Simulation summary

Task: estimate the r²SCAN with HSE06 band edges result for Y on the Zr site in ferroelectric orthorhombic zirconia (under the most favourable growth conditions for the dopant, Δμ_Y = -8.41 eV and Δμ_Zr = -8.99 eV relative to the elemental phases) (remark: not checked against measurements).
Answer: E_form at the VBM (q = +1) 1.33 eV, E_form at the VBM (q = -1) 2.73 eV and formation energy (EF = Eg/2) -0.02 eV

Q: What does r²SCAN with HSE06 band edges give for Gd on the Zr site in HZO (HfZrO4) (No. 4) (alloy with ordered site occupancies, growth conditions best suited to forming the defect, μ_Gd − μ_Gd(elemental) = -7.92 eV, μ_Zr − μ_Zr(elemental) = -9.04 eV) (remark: the guest's 4f shell is frozen; not checked against measurements)?
A: The E_form at the VBM (q = +1) is 1.29 eV, the E_form at the VBM (q = -1) is 2.63 eV and the formation energy (EF = Eg/2) is -0.22 eV.

Q: What does r²SCAN with HSE06 band edges give for Zr on C's site in 3C-SiC (F-43m) (in the growth that favours it most, with chemical potentials relative to the elements of -1.96 eV for Zr and -0.58 eV for C) (remark: not converged with the cell's size; not checked against measurements)?
A: The E_form at the VBM (q = +2) is 7.44 eV, the E_form at the VBM (q = +1) is 8.88 eV, the E_form at the VBM (q = 0) is 10.57 eV, the E_form at the VBM (q = -1) is 13.44 eV and the formation energy (EF = Eg/2) is 9.67 eV.